{"compound": "Ti", "space_group": "P63/mmc", "system": "in shear on (10-10) along [-12-10], other stresses relaxed", "method": "r2SCAN", "remark": "in r2SCAN the structure is unstable, or nearly so, even before it's strained", "interatomic distance of the Ti-Ti neighbours stretched most by the load at 11.4% strain in shear [Å]": 3.139, "interatomic distance of the Ti-Ti neighbours stretched most by the load at 12.2% strain in shear [Å]": 3.163, "interatomic distance of the Ti-Ti neighbours stretched most by the load at 14% strain in shear [Å]": 3.210}